Simulation summary

crystal  symmetry  case  experimental value  theory  remark  result
delafossite AgInO2  R-3m  As substituting for In, 1 in 7  undoped AgInO2 (R-3m): band gap = 2.0 eV  LDA  -  calculated largest gap near E<sub>F</sub> 1.040 eV; calculated gap between the highest occupied and lowest unoccupied levels 1.040 eV
MgZn<sub>5</sub>SSe<sub>5</sub>  Cm  neutral vacant Se site (site 2 of 5), 36 atoms per supercell  -  r2SCAN0  doubtful: the k-mesh, or the interpolation on it, may be too coarse  calculated largest gap near E<sub>F</sub> 3.325 eV; calculated gap between the highest occupied and lowest unoccupied levels 3.325 eV
Mg<sub>3</sub>Zn<sub>5</sub>O<sub>8</sub>  Fmm2  -  -  HSE12  -  calculated largest gap near E<sub>F</sub> 3.671 eV; calculated gap between the highest occupied and lowest unoccupied levels 3.671 eV
rock-salt InN  -  -  InN (wurtzite, P63mc): band gap = 0.7 eV (298 K, approximate)  r2SCAN+D3(BJ)  -  calculated largest gap near E<sub>F</sub> 0.503 eV; calculated gap between the highest occupied and lowest unoccupied levels 0.503 eV
CaZn<sub>3</sub>F<sub>8</sub>  Cm  neutral interstitial F, 36 atoms per supercell  -  r2SCAN  -  calculated largest gap near E<sub>F</sub> 4.855 eV; calculated gap between the highest occupied and lowest unoccupied levels 0.000 eV
ZrV<sub>2</sub>O<sub>7</sub>  Pa-3  Bi-for-Zr substitution, 1 in every 4 substituted  undoped ZrV2O7 (Pa-3): optical gap = 2.05 eV (ceramic, 298 K, UV-vis absorption)  PBEsol  doubtful: the moment doesn't fit the electron count, so bands are partly filled on this k-mesh  calculated largest gap near E<sub>F</sub> 1.688 eV; calculated gap between the highest occupied and lowest unoccupied levels 0.000 eV
Sc<sub>2</sub>GaAl<sub>2</sub>N<sub>5</sub>  Imm2  neutral interstitial N, 50 atoms per supercell  -  HSE06  doubtful  calculated largest gap near E<sub>F</sub> 1.918 eV
Nb<sub>2</sub>O<sub>5</sub>  P-1  Sn-for-Nb substitution, 1 in every 8 substituted  undoped Nb2O5 (phase not stated): band gap = 3.48 eV  SOGGA11  doubtful  calculated largest gap near E<sub>F</sub> 2.405 eV